1. Mg2 Pb1 Se4 Sn1 [Pmm2], neutral Se vacancy (site 2 of 4), 32-atom cell, from the pure elements: HSE06 hybrid DFT formation enthalpy 2.53 eV
2. palmierite-type strontium orthovanadate, Pb substituting for Sr (10-fold site), 1 in 6: HSE06 hybrid DFT calculated widest band gap in the vicinity of the Fermi level 4.999 eV, calculated HOMO-LUMO energy gap ΔE$_{HL}$ 4.999 eV; vs lab value: undoped Sr3V2O8 (rhombohedral, R-3m): optical gap = 3.85 eV (fundamental absorption boundary, optical absorption)
3. Cs2AsPS6 [Imm2]: WC G$_{Hill}$ 6.43 GPa, largest normal-mode wavenumber at the simulation cell's Brillouin-zone center 646.0 cm-1
4. Al3 Ca2 Mg1 Pt4 [P$\bar{4}$m2], Ag substituting for Mg, 1 in 4: HSE06 hybrid DFT N(E) within ~0.4 eV of E$_F$ 0.315 states/eV per atom
5. Ca1 Ga3 Rh1 [I4mm]: HSE06 hybrid DFT calculated band-gap energy 0.00 eV
6. Cl6 K1 Li1 Mn1(11$\bar{2}$0) surface [P312], 12.5 Å film: r2SCAN+rVV10 highest spin magnetic moment among all atomic sites 2.999 Bohr magnetons
7. HfIr8 [I4/mmm], (110) surface, 11.6 Å film: DFT-LDA WF 5.23 eV
8. O1 Ti3 Zn1 [Cmcm]: r2SCAN+D3(BJ) N(E) within ~0.4 eV of E$_F$ 0.649 states/eV per atom
9. K1 Na2 Sb1(110) surface [Fm$\bar{3}$m], 8.2 Å film: HSE06 hybrid DFT electron affinity (EA) 2.82 eV; vs lab value: K1 Na2 Sb1 (cubic, Fm-3m): electron affinity = 1 eV (p-type)
10. thortveitite-type manganese pyrophosphate, Fe substituting for Mn, 1 in 8: r2SCAN meta-GGA (remark: not the ground state) net μ$_{spin}$ per cell 39 Bohr magnetons, highest spin magnetic moment among all atomic sites 4.414 Bohr magnetons
11. Au1 Cs1 H3(100) surface [I4/mmm], 9.3 Å film: HSE06 hybrid DFT calculated smallest valence-to-conduction band gap at the same k-point 4.146 eV
12. Cr1 Ru2 Zn1 [P4/mmm]: MACE-MPA-0 (machine-learned potential) second-order elastic constant C$_{44}$ 128.9 GPa, Poisson's ratio (Hill) 0.310
13. Cu2 Ni1 Zn3 [P$\bar{3}$m1], neutral antisite Cu on the Zn sublattice (next to 7 Cu and 1 Ni), 36-atom cell, from the pure elements: DFT-LDA (remark: doubtful: it includes the strain energy of another functional's geometry) formation enthalpy 0.40 eV
14. Al1 In4 P1 Sb4 [I$\bar{4}$m2]: M06-SX calculated band-gap energy 0.70 eV
15. Rh1 Ru1 Ti1 Zn1, film, in (110) orientation,, about 9 Å thick: HSE06 hybrid DFT WF 4.56 eV
16. Hf1 O8 Sn1 Zn4 [P2/m], N substituting for O (next to 2 Sn and 2 Zn), 1 in 16: HSE06 hybrid DFT energy of substitution 4.87 eV
17. NbIr5Ga4 [P4/mmm]: r2SCAN meta-GGA N(E) within ~0.2 eV of E$_F$ 0.258 states/eV per atom
18. Ru1 Ti3 Zn2, film, in (101) orientation,, about 9 Å thick ({310} on the underlying cubic axes), with Nb for the outermost Ti: HSE06 hybrid DFT magnetization M 0.13 μB per atom
19. Ag1 Co3 Pd2 Sb6 [R$\bar{3}$]: HSE12 volume per atom 18.7 A^3/atom
20. Ag2 Ba2 S2 Se1(001) surface [C2/m], 11.9 Å film: r2SCAN+SOC electron affinity (EA) 2.81 eV
21. Pt1 Se8 Sn2 Ta1 [Pm]: HSE06+D3(BJ) calculated band-gap energy 0.00 eV
22. Pt1 Te1 [R$\bar{3}$m]: OFR2 N(E) within ~0.4 eV of E$_F$ 0.467 states/eV per atom
23. Cu1 Ir4 P3 Y2 [P$\bar{4}$m2], Te substituting for P (4-fold site), 1 in 12: r2SCAN+SOC energy of substitution 1.74 eV
24. Ca3 O4 Sr1 [Pm$\bar{3}$m], Na substituting for Sr, 1 in 4: MGGAC net μ$_{spin}$ per cell 1.035 Bohr magnetons, highest spin magnetic moment among all atomic sites 0.094 Bohr magnetons